DFT results

| Compound | Symmetry | System | Method | Theoretical direct band gap [eV] | experiment |
|---|---|---|---|---|---|
| PbSi4C7 | P-6 | +0.75% [1-100] uniaxial strain | HSE06@PBE | 0.707 | - |
| Ba4Nb2O9 | P-3m1 | - | HSE06@PBE | 4.874 | - |
| TaAu3S2Te2 | Cmm2 | -2.4% biaxial strain parallel to (010) | HSE06@PBE | 1.857 | - |
| AlGa2ScO6 | R3 | shear strain of +3.6% between the [11-20] and [1-100] directions | revPBE | 3.929 | - |
| SnTiBa2O6 | Fm-3m | - | HSE | 4.605 | - |
| Cs2SnBr3I3 | Fmm2 | - | HSEsol | 1.324 | Cs2SnBr3I3 (cubic, Fm-3m): band gap 1.43 eV |
| HfSiO4 | Cmmm | -3% biaxial strain in the (001) plane, other dimensions held | GW (G0W0 from PBE) | 4.046 | - |
| CeTh2O6 | Immm | -0.8% [001] uniaxial strain | GGA-PBEsol | 1.979 | - |